DFT (r2SCAN) predicts that LaMgPd2P2 (P-3m1) has a highest phonon energy of 41 meV.